DFT results

(100) La3MnFe2C6 surface (Amm2)
functional: r2SCAN meta-GGA
surface energy: 1.4 J/m²

(103) FeRhAl2 surface (P4/mmm)
functional: r2SCAN meta-GGA
surface energy: 2.0 J/m²

CrN (chromium mononitride) (P-6m2), (10-11) surface plane
functional: r2SCAN meta-GGA
surface energy: 1.7 J/m²

VCoAl2 (P4/mmm), (001) surface
functional: r2SCAN meta-GGA
surface energy: 2.3 J/m²

CaMnO3 (calcium manganate) (Pnma), (101) surface plane
functional: r2SCAN+U
remark: may be polar
surface energy: 1.5 J/m²

MnCo3 (Immm), (010) surface
functional: r2SCAN meta-GGA
surface energy: 2.4 J/m²

(001) ZrSe2S surface (P21/m)
functional: r2SCAN+rVV10
surface energy: 0.2 J/m²

Mn4OsIr2Ga (I-4m2), (116) surface
functional: r2SCAN meta-GGA
remark: perhaps lowered by a distortion
surface energy: 2.0 J/m²